Q: What does MACE-MPA-0 (machine-learned potential) give for cadmium indium aluminum oxide (CdInAlO4) (space group R3m, #160) (remark: without LO-TO splitting)?
A: The highest zone-center phonon is 635 cm⁻¹.